{"compound": "orthorhombic USn2Se4", "space_group": "Pbam, no. 55", "method": "r²SCAN+rVV10", "volume magnetization μ0M [T]": 0.11}
{"compound": "orthorhombic Ag2SeBr5", "space_group": "Cmcm, no. 63", "method": "r²SCAN+rVV10", "Im ε_inter at ħω = 3 eV": 9.1, "Im ε_inter at ħω = 5 eV": 2.4}
{"compound": "monoclinic Li4CrGeO6", "space_group": "C2, no. 5", "method": "r²SCAN+U shifted to the HSE06 gap", "n(0)": 1.99, "high-frequency dielectric constant": 3.96, "index of refraction n for 589 nm light": 2.08, "zero-frequency electronic birefringence Δn(0)": 0.168, "birefringence (λ = 589 nm)": 0.232, "E_onset (direct absorption, α = 1/μm) [eV]": 2.57}
{"compound": "orthorhombic Ba2MgBiAs", "space_group": "Cmc21, no. 36", "method": "r²SCAN+rVV10", "shear modulus μ [GPa]": 20.3, "modulus of elasticity [GPa]": 50.9, "Poisson's ratio ν": 0.26, "density [g cm⁻³]": 5.38, "bulk modulus B [GPa]": 34.4, "universal elastic anisotropy (AU)": 0.47}
{"compound": "cubic Li4Cu3AcF12", "space_group": "Im-3, no. 204", "method": "r²SCAN+U", "Cu quadrupolar coupling constant CQ (absolute value) [MHz]": 41.2, "highest nuclear quadrupole resonance frequency of copper [MHz]": 20.9, "electric field gradient Vzz at Ac [×10²¹ V/m²]": 0.00, "electric field gradient Vzz at F [×10²¹ V/m²]": 5.32, "EFG asymmetry parameter η at the F site": 0.07}
{"compound": "orthorhombic Ni3V2S8", "space_group": "Pbam, no. 55", "method": "r2SCAN", "average electron effective mass [m₀]": 1.10}
{"compound": "monoclinic Sr3Nd2UAs6", "space_group": "C2/m, no. 12", "method": "r²SCAN+rVV10", "atomic volume [A^3/atom]": 28.2}
{"compound": "tetragonal Sc5Co2Au", "space_group": "I4/mcm, no. 140", "method": "r2SCAN", "DOS(EF) [per eV per atom]": 0.63}
{"compound": "orthorhombic WMo11", "space_group": "Immm, no. 71", "method": "r2SCAN", "unscreened free-carrier plasma energy ħω_p [eV]": 7.81, "lowest principal unscreened plasma frequency [eV]": 7.68, "lowest plasmon energy ħω_pl [eV]": 11.11, "solar absorptance at zero transmittance [%]": 34, "visible light transmission (VLT) through a 10 nm film [%]": 13, "hyperbolic bandwidth [eV]": 0.00}
{"compound": "orthorhombic Sc2InPuO8", "space_group": "Cmmm, no. 65", "method": "r²SCAN+U", "Sc 3d orbital occupancy per atom": 1.1, "normalized first moment of the occupied Sc 3d projected density of states about the VBM [eV]": -2.36, "In 5s orbital occupancy per atom": 0.5, "normalized first moment of the occupied In 5s projected density of states about the VBM [eV]": -4.87, "In 5p orbital occupancy per atom": 0.7, "normalized first moment of the occupied In 5p projected density of states about the VBM [eV]": -3.08}
{"compound": "hexagonal Pd6SiSb2", "space_group": "P-62m, no. 189", "method": "r2SCAN", "atomic volume [A^3/atom]": 16.5}
{"compound": "orthorhombic La12MgGe5", "space_group": "Immm, no. 71", "method": "r2SCAN", "DOS(EF) [per eV per atom]": 0.86}